Calculated properties

[r²SCAN] Sr3AsClBr2 in P4/mmm: formation energy from the elements = -2.2 eV/atom
[optB88-vdW] ZrTe2S6 in C2/m: mean atomic volume = 25 Å3/atom
[HISS] orthorhombic Al₃La₂Si in Pmm2 (remark: without LO-TO splitting): maximum zone-center phonon frequency (no LO-TO splitting) = 433 cm⁻¹
[PBEsol] tetragonal Sm₂YZn in P4mm: formation energy from the elements = -0.2 eV/atom